hexagonal PdAu₃Cu₂In₃ in P6̄2m, neutral antisite Au on the In sublattice (Au_In), 27-atom simulation cell by N12 -> density of states within about 0.4 eV of the Fermi level 0.339 states/eV per atom